AlY<sub>3</sub>N (Pm-3m, #221) was studied in r2SCAN, where its volume per atom equals 22 Å³/atom.